Computed values

compound	symmetry	system	theory	remark	result
bare cubic TaN(100), distorted	-	surface Ta atom (bonded to 5 N, and to N of the adsorbate; 0.5 Å below the adsorbate-free surface's top heavy atom; one of 3 alike) beside intact adsorbed Zr(NEtMe)4, coverage 0.65 per nm²	RPBE ΔSCF on r2SCAN+rVV10 geometries	its lab check passed, but had no case like this; the thin slab distorts; the surface is metastable, as it has a lower form; the slab is probably too thin, so it may be 0.4 eV off; its calibration, in a metal, may not carry over	Ta 4f7/2 core-level binding energy (CLBE, Fermi-level reference, aligned to one measured peak) 23.82 eV
C2H2(ads) → CHC(ads) + H(ads) on HfSi(210) (Si termination, b < c < a setting)	-	-	harmonic transition-state theory on rev-vdW-DF2	this method missed its lab check on barriers; the barrier may be too low, as DFT didn't follow the whole path	log10 of the rate constant of the forward reaction in s⁻¹ at 200 °C 1.8; log10 of the rate constant of the forward reaction in s⁻¹ at 300 °C 3.9; log10 of the rate constant of the forward reaction in s⁻¹ at 400 °C 5.4; common logarithm of the rate constant of the back reaction in s⁻¹ per site, at 300 °C and unit coverages 7.4; log10 of the reaction probability per incident gas molecule at 300 °C 0.0
h-boron nitride	-	C-Mg pair (C_N–Mg_B), at the measured lattice, charge +1, spin 1/2, about Cs symmetry, nucleus: B with 3 N at 1.44 Å, 1.44 Å from the atom with the most spin, mean of 2 alike	r2SCAN on HSE06 geometries	in a test radical the isotropic part was over 25% off the all-electron value	isotropic hyperfine parameter a for ¹¹B -11.0 MHz; axial part b of the boron-11 hyperfine tensor (where A∥ = a + 2b) 4.35 MHz
In2O3 in the amorphous phase	-	In atom (neighbours O at 2.14, 2.14, 2.16, 2.18 and 2.34 Å; H at 2.04 Å; nearest metal In at 3.14 Å; 2.04 Å from the defect) at an O vacancy holding one H (charge +1; as H on metal; the missing O was bonded to 4 In; nearest metals In at 2.2 Å, In at 2.3 Å, In at 2.3 Å, In at 2.6 Å and In at 3.9 Å)	r²SCAN	not checked against measurements; a learned potential made the glass; without the cell's charged background, about 0.2 eV higher per unit of positive charge; with the core hole its sign may differ	initial-state In 1s core-level shift (CLS) from the mean In binding energy in the defect-free film 0.28 eV; initial-state ΔBE(In 1s) vs. the same atom without the defect 0.30 eV
amorphous HfO2 with 2 F substituted for each O at 2.5 per nm², from the bare surface	-	recoil ejection of HfF from the surface, Hf at z_top − 1.83 Å (z_top = highest atom), HfF kicked as one unit along the outward normal, bonded to the surface via 2 Hf-O and 2 Hf-F, A = 1.19 nm², T = 0 K	r²SCAN	a learned potential made the glass	avg. Bader charge (bonded O neighbors, pre-kick) -1.27 e
rock-salt magnesium oxide	-	Al-H pair (Al_Mg–H_i), charge +1, spin 1/2, about Cs symmetry, nucleus: O with 1 Al at 1.89 Å, 1 H at 1.98 Å and 5 Mg at 2.07 to 2.43 Å, 1.98 Å from the atom with the most spin	DD-PBE0 on HSE06 geometries	this charge is never the stable one	¹⁷O hyperfine coupling (A_xx + A_yy + A_zz)/3 -89.5 MHz; anisotropic part b of the ¹⁷O hyperfine interaction (A∥ = a_iso + 2b) -16.8 MHz; e²qQ/h for ¹⁷O -1.50 MHz; local spin population from Voronoi analysis 0.097 electrons
the aqueous conversion of [Hf(C3H2O4)(OH)(H2O)5]⁺ (square antiprismatic, singlet, ligand bound by 2 carboxyl O) to [Hf(C3H2O4)(OH)(H2O)4]⁺ (pentagonal bipyramidal, singlet, ligand bound by 2 carboxyl O)	-	balanced by liquid water; ligand, in any protonation state: malonate	LC-ωPBE-D3(BJ)/SMD//B3LYP-D4 with no outer waters	not checked against measurements	standard Gibbs energy change at 25 °C -21.7 kJ/mol
monoclinic gallium oxide	-	Cl-Li pair (Cl_O–Li_Ga), charge +1, spin 1, on the Ga site with 4 O at a mean 1.84 Å and the O site with 3 Ga at a mean 1.91 Å, about Cs symmetry, nucleus: Ga with 4 O at 1.81 to 1.86 Å, 3.26 Å from the atom with the most spin	DD-PBE0 on HSE06 geometries	-	⁶⁹Ga nuclear quadrupole coupling eQV_zz/h -23.3 MHz; local spin population from Voronoi analysis -0.004 electrons
amorphous HfO2 between TaN(001) electrodes with 4.8 more O per nm²	-	Hf atom (bonded to 5 O at 2.01 to 2.07 Å; bonded to the added O; 2.8 Å into the amorphous HfO2 from the electrode's outer plane) at O on N's site (0.9 Å outside the electrode's outer plane) in a stack	LAK ΔSCF on r2SCAN geometries	atoms' shifts narrowly missed their lab check; one small model of the interface; the stack has a lower, rebuilt form; a final state screened by an electron from the metal, up to 1 eV under the poorly screened one; the oxide's binding energies are probably too high	E_B^F(Hf 4f, solid) − E_B^V(Hf 4f, HfF4 gas) -8.27 eV
rutile SnO2	P42/mnm	Ca on Sn's site, net spin 1 μB at charge -1 and 0 μB at charge -2	r²SCAN	-	total mass-weighted distortion ΔQ (-1/-2) 0.71 amu^½ Å; maximum ionic displacement between the -1 and -2 charge states 0.02 angstrom
amorphous ternary oxide containing gallium and zinc in a mole ratio of 1 to 1	-	Ga atom (bonded to 4 O; 3.27 Å from the defect) at interstitial H (charge +1; as a hydroxyl; nearest metals Zn at 2.4 Å, Zn at 2.4 Å, Zn at 2.4 Å, Zn at 2.7 Å and Ga at 2.7 Å)	LAK on r2SCAN geometries	such values missed their lab check; a learned potential made the glass	nuclear quadrupole coupling constant C_Q of ⁷¹Ga 15.3 MHz
amorphous In-Ga oxide (In:Ga = 3:1)	-	O atom (bonded to 3 In and 1 Ga; 3.78 Å from the defect) at an O vacancy holding two H (charge 0; as two H on metals; the missing O was bonded to 3 In and 1 Ga; nearest metals In at 2.1 Å, Ga at 2.2 Å, In at 2.3 Å, In at 2.4 Å and In at 3.3 Å)	LAK on r2SCAN geometries	such values missed their lab check; a learned potential made the glass	¹⁷O quadrupole coupling constant (C_Q) 1.69 MHz
reaction Rh(cyclo[CH2CH2CHCHCH2CHCHCH])(EtCp)* → Rh(EtCp)* + cyclo[CH2CH2CHCHCH2CHCHCH]* on Rh(100)	-	-	optB88-vdW//rev-vdW-DF2	the same calculation in rev-vdW-DF2 missed its lab check; a bond is so stretched that an adsorbate may be little more than its pieces; close to its periodic image, so may depend on the cell's size; the barrier may be far too high, as the path may not begin at the reactant's lowest pose; the path may not begin at the reactant's pose; DFT didn't follow the whole path; the saddle is mainly another motion than the bond's breaking	intrinsic activation energy of the surface step, from the adsorbed reactant 0.56 eV
4H-SiC	P63mc	Cd on Si's site, 4H polytype, charge -1, spin 1/2, on the hexagonal site of Si, about C1 symmetry, nucleus: C with 4 Si at 1.87 to 1.89 Å, 2.87 Å from the atom with the most spin, mean of 2 alike	r2SCAN on HSE06 geometries	in a test radical the isotropic part was over 25% off the all-electron value	A_iso(¹³C) 11.4 MHz; ¹³C anisotropic hyperfine parameter b (A∥ = a + 2b) 3.84 MHz
Br-covered Ge(111) with one adatom bound to each topmost Ge	-	etch step (*Ge)3GeBr + H(g) → (*Ge)2GeHBr + *Ge• (H• breaking the Ge-Ge back bond), lateral cell size: 1.25 nm²	HSE06-D3(BJ)//r2SCAN+rVV10	this method missed its lab check on barriers; a lower path may exist; for an etchant aimed at that atom, though a free one may go elsewhere; its electronic state is in doubt; semilocal DFT tends to lower or remove radicals' barriers; the saddle may be that of another motion	reverse activation barrier 0.76 eV
layered hexagonal Al0.67Sc0.33N co-doped with 2.08 cat% Zn and 2.08 cat% Ti, held flat	-	zero external stress, random alloy modelled by one Al30Sc16TiZnN48 SQS	r²SCAN	not checked against measurements	unit-cell parameter a 3.439 angstrom; c-axis lattice parameter 4.299 angstrom